Calculated properties

| crystal | case | method | remark | result |
|---|---|---|---|---|
| isolated system of one neutral ruthenium atom and one neutral indium atom | lowest electronic state found, relative to the separate atoms | scalar-relativistic CCSD(T) | not checked against measurements | two-body interaction energy at 2 Å separation 1.194 eV; two-body interaction energy at 2.2 Å separation -0.959 eV; two-body interaction energy at 2.4 Å separation -1.666 eV |
| an isolated pair of neutral Ga and Hg atoms | lowest electronic state found, relative to the separate atoms | scalar-relativistic LDA | not checked against measurements | two-body interaction energy at 2.4 Å separation -0.552 eV; two-body interaction energy at 2.6 Å separation -0.664 eV |
| system of two uncharged Tl atoms in free space | lowest electronic state found, relative to the separate atoms | scalar-relativistic MP2 | not checked against measurements; lacks spin-orbit coupling, which matters here | two-body interaction energy at 2 Å separation 4.579 eV; two-body interaction energy at 2.2 Å separation 1.050 eV; two-body interaction energy at 2.4 Å separation -0.420 eV; two-body interaction energy at 2.6 Å separation -0.956 eV |
| isolated system of one neutral copper atom and one neutral tungsten atom | lowest electronic state found, relative to the separate atoms | scalar-relativistic PBE0 | not checked against measurements; lacks spin-orbit coupling, which matters here | two-body interaction energy at 1 Å separation 146.9 eV; two-body interaction energy at 1.1 Å separation 89.93 eV; two-body interaction energy at 1.2 Å separation 55.39 eV; two-body interaction energy at 1.3 Å separation 34.30 eV; two-body interaction energy at 1.4 Å separation 21.26 eV; two-body interaction energy at 1.5 Å separation 13.06 eV |
| isolated system of one neutral hydrogen atom and one neutral oxygen atom | lowest electronic state found, relative to the separate atoms | scalar-relativistic r2SCAN | not checked against measurements | two-body interaction energy at 0.25 Å separation 146.9 eV; two-body interaction energy at 0.3 Å separation 96.02 eV; two-body interaction energy at 0.35 Å separation 63.16 eV; two-body interaction energy at 0.4 Å separation 41.33 eV; two-body interaction energy at 0.45 Å separation 26.55 eV; two-body interaction energy at 0.5 Å separation 16.42 eV |
| isolated system of one neutral arsenic atom and one neutral tellurium atom | lowest electronic state found, relative to the separate atoms | scalar-relativistic MP2 | not checked against measurements | two-body interaction energy at 1.4 Å separation 35.40 eV; two-body interaction energy at 1.5 Å separation 22.47 eV; two-body interaction energy at 1.6 Å separation 13.56 eV; two-body interaction energy at 1.8 Å separation 3.369 eV; two-body interaction energy at 2 Å separation -1.002 eV; two-body interaction energy at 2.2 Å separation -2.511 eV |
| an isolated pair of neutral Sr and Xe atoms | lowest electronic state found, relative to the separate atoms | scalar-relativistic MP2 | not checked against measurements | two-body interaction energy at 4 Å separation 0.051 eV; two-body interaction energy at 4.4 Å separation 0.000 eV |
| isolated system of one neutral boron atom and one neutral chlorine atom | lowest electronic state found, relative to the separate atoms | scalar-relativistic ωB97M-V | not checked against measurements | two-body interaction energy at 0.7 Å separation 102.1 eV; two-body interaction energy at 0.8 Å separation 64.36 eV; two-body interaction energy at 0.9 Å separation 37.88 eV; two-body interaction energy at 1 Å separation 20.48 eV; two-body interaction energy at 1.1 Å separation 9.530 eV; two-body interaction energy at 1.2 Å separation 2.828 eV |